| Compound | Space group | System | Method | Remark | Result |
|---|---|---|---|---|---|
| MnCoPtNi | Pmmm, No. 47 | -2.25% (100) biaxial strain | MACE-MPA-0 (machine-learned potential) | - | energy relative to the unstrained cell 13.41 meV/atom; mean in-plane stress, positive in tension -7.915 GPa |
| ReMoO₆ | Pmm2, No. 25 | -3% strain applied along the [010] axis | DFT (PBEsol) | doubtful | energy relative to the unstrained cell 20.57 meV/atom |